Simulation summary

## LaMn₂GeSi [I4mm], spins alternating (100) planes
r2SCAN meta-GGA results
remark: doubtful: it includes the strain energy of another functional's geometry
energy relative to the ferromagnetic start: -221.0 meV per Mn atom

## Mn₂B₃ [Cmcm], spins alternating (001) planes
HSE12s results
remark: doubtful: it includes the strain energy of another functional's geometry
energy relative to the ferromagnetic start: 112.4 meV per Mn atom

## MnPdPtO₆ [P-31c], no spin
r²SCAN+rVV10 results
energy relative to the ferromagnetic start: 2381 meV per Mn atom

## Li₂GaMnSe₄ [P2/m], spins alternating (010) planes
r2SCAN meta-GGA results
remark: doubtful: it includes the strain energy of another functional's geometry
energy relative to the ferromagnetic start: 145.0 meV per Mn atom

## MnS₆F₂ [C2/m], no spin
r2SCAN meta-GGA results
remark: doubtful: it includes the strain energy of another functional's geometry
energy relative to the ferromagnetic start: 2967 meV per Mn atom

## MnGeSe4 [C2/m], spins alternating (010) planes
DFT-LDA results
remark: doubtful: it includes the strain energy of another functional's geometry
energy relative to the ferromagnetic start: 14.99 meV per Mn atom

## BaMnCO₃F₂ [P6₃/m], no spin
DFT-LDA results
remark: doubtful: it includes the strain energy of another functional's geometry
energy relative to the ferromagnetic start: 2326 meV per Mn atom

## ZnCdMnNbO₆ [P1], no spin
r²SCAN+rVV10 results
remark: doubtful: it includes the strain energy of another functional's geometry
energy relative to the ferromagnetic start: 2130 meV per Mn atom

## Pd₈Mn [I4/mmm], spins alternating (001) planes
r2SCAN meta-GGA results
remark: doubtful: it includes the strain energy of another functional's geometry
energy relative to the ferromagnetic start: 36.97 meV per Mn atom